PBEsol on r2SCAN geometries gives substitutional Ag on the Cu site in amorphous Cu$_{50}$Ta$_{50}$ (mean across local environments, one per site) (remark: not checked against measurements; a learned potential made the glass; only 2 sites gave a value; sites were chosen for an easy hop of the host's atom) an impurity–vacancy binding energy with a neighboring V_Cu (positive values mean attraction) of 0.11 eV and an E$_{m}$ into a neighbouring V_Cu of 0.51 eV.

RPBE on r2SCAN geometries predicts that substitutional Ru on the Cu site in amorphous Cu$_{50}$Zr$_{50}$ (mean across local environments, one per site) (remark: not checked against measurements; a learned potential made the glass; only 1 site gave a value; sites were chosen for an easy hop of the host's atom) has an impurity–vacancy binding energy with a neighboring V_Cu (positive values mean attraction) of 0.13 eV.